DFT results

Compound	Space group	Case	Functional	Mean atomic volume [Å³ per atom]
α-CO	-	[001] axis strained uniaxially by -2.4%	r2SCAN+D4	20.1
rhombohedral CuGa4MnSe8	#160	-	r²SCAN	21.6
rhombohedral N5Sc4Y	#166	[1-100] axis strained uniaxially by -1%	r²SCAN	12.0
orthorhombic Cu2S2SeSn	#36	-	PBEsol+U	20.6